First-principles data

Al2Bi6Ca5 (space group Pbam, no. 55)
functional: ab initio molecular dynamics (r²SCAN, at a learned potential's melting point)
remark: with its light atoms made heavier
mean diffusion coefficient of the melt's atoms at the calculated melting point, by ab initio dynamics: 1.3 10⁻⁵ cm²/s

CuSi3Tm3 (space group C2/m, no. 12)
functional: ab initio molecular dynamics (r²SCAN, at a learned potential's melting point)
remark: with its light atoms made heavier
mean diffusion coefficient of the melt's atoms at the calculated melting point, by ab initio dynamics: 1.7 10⁻⁵ cm²/s

CuHf3Si3 (space group C2/m, no. 12)
functional: ab initio molecular dynamics (r²SCAN, at a learned potential's melting point)
remark: with its light atoms made heavier
mean diffusion coefficient of the melt's atoms at the calculated melting point, by ab initio dynamics: 2.0 10⁻⁵ cm²/s